Calculated properties

Q: What does hybrid DFT (HSE06) give for a (010)-oriented surface of Al4As2InSb3 in Cm, No. 8 (6.4 Å thick film)?
A: The nearest-neighbor distance averaged over all atoms is 2.549 Å, the slab thickness between the outermost nuclei is 5.125 Å and the shortest interatomic distance d_min is 2.424 Å.

Q: What does AK13 give for a neutral vacant phosphorus site (site 7 of 7) in AlGaIn5P7 in R3m, No. 160 (42-site supercell) (remark: doubtful)?
A: The M_tot per cell is 1.002 Bohr magnetons.

Q: What does DFT (PBEsol) give for a neutral vacant sodium site in NaPRb2 in P6_3/mmc, No. 194 (32 atoms per supercell, pure elements as reference)?
A: The ΔE_f is 1.2 eV.

Q: What does OFR2 give for perovskite GdO3Ti (remark: doubtful)?
A: The calculated band gap is 0.0 eV.

Q: What does DFT (PBEsol) give for a (110)-oriented surface of InNiY2 in P4/mmm, No. 123 (9.6 Å thick film)?
A: The work function φ is 3.4 eV.

Task: estimate the DFT (r2SCAN) result for CoGa3Hf3 in C2/m, No. 12.
Answer: shortest interatomic distance d_min 2.338 Å

Task: estimate the TM result for a neutral vacant calcium site (site 2 of 2) in Ca3MgO4 in P4/mmm, No. 123 (32 atoms per supercell, pure elements as reference) (remark: doubtful: it includes the strain energy of another functional's geometry).
Answer: ΔE_f 8.7 eV

Task: estimate the DFT (r2SCAN) result for a (110)-oriented surface of AuPt2Zn3 in P4/mmm, No. 123 (4.0 Å thick film).
Answer: nearest-neighbor distance averaged over all atoms 2.639 Å, slab thickness between the outermost nuclei 2.497 Å and shortest interatomic distance d_min 2.607 Å

Q: What does hybrid DFT (HSE06) give for Ag3S3Te in P2_1/m, No. 11?
A: The density of states within about 0.4 eV of the Fermi energy is 0.164 states/eV per atom.

Q: What does DFT (PBEsol) give for a mercury-on-aluminum substitution in Al2Ru in I4/mmm, No. 139 (5.56% Hg doping)?
A: The calculated E_gap (HOMO-LUMO) is 0.000 eV.

Q: What does DFT (r2SCAN) give for Mo3Ta in Immm, No. 71?
A: The density of states within about 0.4 eV of the Fermi energy is 0.480 states/eV per atom, the arithmetic mean of the Voigt and Reuss shear moduli is 110.5 GPa, the VRH-averaged elastic modulus E is 289.8 GPa, the Poisson's ratio from the Hill-averaged bulk and shear moduli is 0.312, the polycrystalline longitudinal elastic wave velocity v_l is 5.785 km/s and the transverse acoustic velocity v_T in polycrystalline form is 3.025 km/s.

Task: estimate the hybrid DFT (HSE06) result for Sc substituting for Zr (site 2 of 4) in Zr4V3N7 in R3m (25% Sc).
Answer: density of states within about 0.4 eV of the Fermi energy 0.320 states/eV per atom

Task: estimate the SevenNet-0 (machine-learned potential) result for CuGa2Ni3Zr2 in P3m1, No. 156.
Answer: arithmetic mean of the Voigt and Reuss shear moduli 37.52 GPa, VRH-averaged elastic modulus E 103.9 GPa, second-order elastic constant C11 201.2 GPa, second-order elastic constant C12 132.6 GPa, second-order elastic constant C13 115.6 GPa and second-order elastic constant C33 222.4 GPa

Task: estimate the DFT-LDA result for a slab cut parallel to the (010) plane of AgIn5 (about 13 Å thick, with gallium in place of the outermost indium) (remark: doubtful).
Answer: density of states within about 0.2 eV of the Fermi energy 0.436 states/eV per atom

Q: What does hybrid DFT (HSE06) give for a zinc-on-lithium substitution in As2Cs3Li3 in R-3m, No. 166 (on 1 of 12 sublattice sites)?
A: The calculated largest energy gap near the Fermi level is 1.668 eV and the calculated E_gap (HOMO-LUMO) is 0.000 eV.

Q: What does DFT (PBEsol) give for a (001)-oriented surface of Ge2MnVZr2 in P-4m2, No. 115 (21.2 Å thick film) (remark: doubtful)?
A: The density of states within about 0.2 eV of the Fermi energy is 0.810 states/eV per atom, the spin polarization ratio near the Fermi energy is 4.28 % and the maximum site-projected spin moment is 2.011 Bohr magnetons.

Task: estimate the rev-vdW-DF2 result for PbFAt in P4/nmm.
Answer: hole effective mass (harmonic mean over directions) 0.722 m_0

Q: What does DFT (r2SCAN) give for Cs substituting for K in K2CdO2 in Pbcn (1 in 16)?
A: The substitution energy E_sub is 0.3 eV.

Q: What does BEEF-vdW give for MoCo8 in I4/mmm (remark: doubtful)?
A: The density of states within about 0.2 eV of the Fermi energy is 1.232 states/eV per atom, the spin polarization ratio near the Fermi energy is -60.26 % and the maximum site-projected spin moment is 1.321 Bohr magnetons.

Q: What does DFT (PBEsol) give for O8SiSn6 in F-43m, No. 216?
A: The static ε_r is 14.

Task: estimate the MACE-MPA-0 (machine-learned potential) result for AlAsGa2N2 in Imm2, No. 44 (remark: doubtful: it relaxed to a cell whose proportions differ from the given one's by over 8%).
Answer: E_form -0.5 eV per atom

Task: estimate the PBEsol+D3(BJ) result for a (100)-oriented surface of HNa2PZn in P2_1/m, No. 11 (17.9 Å thick film).
Answer: CBM depth below vacuum 1.1 eV

Q: What does DFT (r2SCAN) give for a neutral vacant scandium site (next to 12 Al, 1 Hf and 3 Sc) in Al8HfSc3 in P3m1, No. 156 (36-site supercell)?
A: The density of states within about 0.4 eV of the Fermi energy is 0.503 states/eV per atom.

Task: estimate the DFT (r2SCAN) result for the (110) surface of MgLaNiAl in Cmc21 (7.9 Å film).
Answer: work function φ 4.0 eV

Q: What does r2SCAN+SOC give for a neutral As vacancy (next to 2 Ca, 1 Hf and 3 Y) in CaY2HfAs4 in P2/m (32-atom cell)?
A: The density of states within about 0.4 eV of the Fermi energy is 0.219 states/eV per atom.

Q: What does BLYP give for a (100)-oriented surface of Ga2LaPdPt in P4/nmm, No. 129 (8.6 Å thick film)?
A: The work function φ is 3.6 eV.

Q: What does rMS-RPBEl give for a two-dimensional (2D) nanosheet of HfSSe in C2/c, No. 15 (1L)?
A: The hole effective mass (harmonic mean over directions) is 0.230 m_0.

Q: What does HISS give for a (11-20)-oriented surface of Br2CaHg in R-3m, No. 166 (4.1 Å thick film)?
A: The calculated direct band gap is 3.908 eV.

Q: What does hybrid DFT (HSE06) give for the (010) surface of BaMgS2 in Pmmn (12.5 Å film)?
A: The calculated band gap is 3.0 eV.

Task: estimate the hybrid DFT (HSE06) result for AgCuO2 in P2_1/c, No. 14.
Answer: calculated direct band gap 1.381 eV

Task: estimate the optB88-vdW result for neutral antisite tantalum on the tungsten sublattice (next to 1 S and 5 Se) in S3Se5TaW3 in Cm, No. 8 (24 atoms per supercell, pure elements as reference) (remark: doubtful: it includes the strain energy of another functional's geometry).
Answer: ΔE_f -0.7 eV

Q: What does hybrid DFT (HSE06) give for Pd substituting for Al in rhombohedral LaAlO3 in R-3c (1 in 8)?
A: The calculated E_gap (HOMO-LUMO) is 1.641 eV, the M_tot per cell is 1 Bohr magnetons and the maximum site-projected spin moment is 0.593 Bohr magnetons.